First-principles data

trigonal Ta2Mo2Se5Te3 (#156) | rVV10 | density of states within about 0.4 eV of the Fermi level: 0.437 states/eV per atom | largest spin moment on one atom: 0.000 μB